DFT results

crystal	case	method	remark	reaction energy of ligand uptake [eV]
fluorinated monoclinic ZrO2(-111), with 18.0 F per nm²	reaction Zr(CH3COO)2* + F* + CH3COOH(g) → Zr(CH3COO)3* + HF(g) at a top Zr atom (originally bonded to 6 F; already out on the surface, 6.4 Å from its lattice site), in a rebuilt form of the surface, 1.33 nm² cell	RPBE//r2SCAN+rVV10	not checked against measurements; includes a rearrangement of the surface; the surface has many rebuilt forms, and lower ones may exist; the surface is metastable, as it has a lower form	-0.20
SnF4(001)	reaction Sn(acnac)2* + F* + Hacnac(g) → Sn(acnac)3* + HF(g) (acnac = 4-iminopent-2-en-2-olate) at a top Sn atom (originally bonded to 6 F), 1.65 nm² cell	RPBE//r2SCAN+rVV10	not checked against measurements; a state may be metastable	1.38
HfF4(100) carrying one additional HfF4 formula unit	reaction Hf(OCH3)3* + F* + Si(CH3)3(OCH3)(g) → Hf(OCH3)4* + SiF(CH3)3(g) at the added Hf atom (originally bonded to 6 F), 1.52 nm² cell	HSE06-D3(BJ)//r2SCAN+rVV10	not checked against measurements	0.08
ScF3(100) at its fivefold site	reaction Sc* + F* + H2O(g) → Sc(OH)* + HF(g) at a top Sc atom (originally bonded to 5 F), 1.62 nm² cell	HSE06-D3(BJ)//r2SCAN+rVV10	not checked against measurements; includes a rearrangement of the surface	0.53